Formula  Symmetry  System  Functional  Remark  Result
CaPtPdGa₂  I4̄m2  substitutional Ge impurity at the Ga site, 1 in every 10 substituted  BEEF-vdW  -  density of electronic states g(E) within roughly 0.4 eV on either side of the Fermi level 0.476 states/eV per atom
LaPd₄Al₂  I4/mmm  -  HSE  -  density of electronic states g(E) within roughly 0.4 eV on either side of the Fermi level 0.348 states/eV per atom
IrPtSi  F-43m  Bi substituting for Si, 1 in 8  vdW-DF3-opt1  -  density of electronic states g(E) within roughly 0.4 eV on either side of the Fermi level 0.317 states/eV per atom
NaPdTl2F6  I4/mmm  neutral Pd interstitial, 30-atom cell  optPBE-vdW  -  density of electronic states g(E) within roughly 0.4 eV on either side of the Fermi level 0.308 states/eV per atom
Sc₃PtC  Imma  -  GGA-PBEsol  -  density of electronic states g(E) within roughly 0.4 eV on either side of the Fermi level 0.868 states/eV per atom
YIrSi  Pnma  substitutional Hf impurity at the Y site, x_Hf = 6.25%  r2SCAN+SOC  -  density of electronic states g(E) within roughly 0.4 eV on either side of the Fermi level 0.367 states/eV per atom
Ti₆Pb₂O  P3̄m1  substitutional Mn impurity at the Pb site, 1 in every 6 substituted  TM  -  density of electronic states g(E) within roughly 0.4 eV on either side of the Fermi level 1.030 states/eV per atom; spin polarisation near the Fermi level 5.29 %; M_tot per cell 3.186 μB; largest local spin magnetic moment μ_spin 3.146 μB
Li2WF6  P-31m  -  rVV10  -  density of electronic states g(E) within roughly 0.4 eV on either side of the Fermi level 0.900 states/eV per atom
La₃PdAl₃Si₂  P31m  substitutional Cu impurity at the Si site, 1 in every 12 substituted  MS-PBEl  -  density of electronic states g(E) within roughly 0.4 eV on either side of the Fermi level 0.472 states/eV per atom
Ag2TcBr6  -  Mg substituting for Ag in a sheet, 1 in 8  GGA-PBEsol  -  density of electronic states g(E) within roughly 0.4 eV on either side of the Fermi level 0.796 states/eV per atom
V6AlSn  Pm-3  neutral Al vacancy, 32-atom cell  r²SCAN  -  density of electronic states g(E) within roughly 0.4 eV on either side of the Fermi level 1.232 states/eV per atom
Ti₅Ge₃  P6₃/mcm  -  HSE  -  density of electronic states g(E) within roughly 0.4 eV on either side of the Fermi level 0.432 states/eV per atom
Hf5NbN6  R32  neutral Hf-on-Nb antisite, 48-atom cell  GGA-PBEsol  -  density of electronic states g(E) within roughly 0.4 eV on either side of the Fermi level 0.269 states/eV per atom
Mn₇InN₂  P4/mmm  -  r²SCAN  -  density of electronic states g(E) within roughly 0.4 eV on either side of the Fermi level 0.538 states/eV per atom; spin polarisation near the Fermi level -45.81 %; largest local spin magnetic moment μ_spin 3.801 μB
TaGe₂  P3₂12  substitutional Si impurity at the Ge site, 1 in every 18 substituted  r2SCAN+SOC  -  density of electronic states g(E) within roughly 0.4 eV on either side of the Fermi level 0.298 states/eV per atom
TaNb₂Ge₆  C222  -  r²SCAN  -  density of electronic states g(E) within roughly 0.4 eV on either side of the Fermi level 0.325 states/eV per atom
delta-AuSn  P6₃/mmc  substitutional Cu impurity at the Au site, 1 in every 16 substituted  r²SCAN  -  density of electronic states g(E) within roughly 0.4 eV on either side of the Fermi level 0.318 states/eV per atom
Ba₂RuIrGa₆  Fm3̄m  -  MS-B86bl  -  density of electronic states g(E) within roughly 0.4 eV on either side of the Fermi level 0.376 states/eV per atom
Cr3C2  R-3c  W substituting for Cr, 1 in 24  HSEsol  -  density of electronic states g(E) within roughly 0.4 eV on either side of the Fermi level 0.670 states/eV per atom
Fe₃Pd₄Ni  C2/m  substitutional Co impurity at the Pd site, 1 in every 16 substituted  HSE  doubtful: the cell isn't fully relaxed  density of electronic states g(E) within roughly 0.4 eV on either side of the Fermi level 0.269 states/eV per atom; spin polarisation near the Fermi level -32.08 %; M_tot per cell 50.89 μB; largest local spin magnetic moment μ_spin 3.620 μB
AlB2-type HfB₂  P6/mmm  substitutional F impurity at the B site, 1 in every 16 substituted  HSE  -  density of electronic states g(E) within roughly 0.4 eV on either side of the Fermi level 0.140 states/eV per atom
Sc₅Sb₄Bi  Immm  -  r²SCAN  -  density of electronic states g(E) within roughly 0.4 eV on either side of the Fermi level 0.170 states/eV per atom
Mn4Ir7Ge6  Im-3m  Fe substituting for Mn, 1 in 8  GGA-PBEsol  not the ground state  density of electronic states g(E) within roughly 0.4 eV on either side of the Fermi level 0.671 states/eV per atom; spin polarisation near the Fermi level 6.05 %; M_tot per cell 32.56 μB; largest local spin magnetic moment μ_spin 3.810 μB
ZrNbCAs  P3̄m1  neutral As-on-C antisite (next to 6 Nb), cell size N_atoms = 32  GGA-PBEsol  -  density of electronic states g(E) within roughly 0.4 eV on either side of the Fermi level 0.257 states/eV per atom
W₂Mo₂GeSi₇  Cm  neutral W vacancy (next to 2 Ge and 8 Si), cell size N_atoms = 36  r²SCAN  -  density of electronic states g(E) within roughly 0.4 eV on either side of the Fermi level 0.122 states/eV per atom
Ba₃ScHf₂O₉  P3̄m1  neutral O vacancy (next to 1 Hf and 1 Sc), cell size N_atoms = 30  GGA-PBEsol  -  density of electronic states g(E) within roughly 0.4 eV on either side of the Fermi level 0.000 states/eV per atom
CrRh2Sn  I4/mmm  In substituting for Sn, 1 in 8  r²SCAN  -  density of electronic states g(E) within roughly 0.4 eV on either side of the Fermi level 0.525 states/eV per atom; spin polarisation near the Fermi level 0.32 %; M_tot per cell 0.168 μB; largest local spin magnetic moment μ_spin 3.213 μB
WZnAl₂  I4̄m2  neutral Zn-on-W antisite, cell size N_atoms = 36  HSE  -  density of electronic states g(E) within roughly 0.4 eV on either side of the Fermi level 0.147 states/eV per atom
Fe2CrCSn  P4/mmm  Mn substituting for Cr, 25% Mn  BEEF-vdW  -  density of electronic states g(E) within roughly 0.4 eV on either side of the Fermi level 0.840 states/eV per atom; spin polarisation near the Fermi level -25.78 %; M_tot per cell 14.61 μB; largest local spin magnetic moment μ_spin 1.633 μB
ZrAuGa  Pnma  -  r2SCAN+D3(BJ)  -  density of electronic states g(E) within roughly 0.4 eV on either side of the Fermi level 0.339 states/eV per atom
Hf₄O  Pm3̄m  substitutional Zr impurity at the Hf site (14-fold site), 1 in every 32 substituted  r2SCAN+D3(BJ)+SOC  -  density of electronic states g(E) within roughly 0.4 eV on either side of the Fermi level 0.675 states/eV per atom
NiBiTe  P3m1  -  rev-vdW-DF2  -  density of electronic states g(E) within roughly 0.4 eV on either side of the Fermi level 0.526 states/eV per atom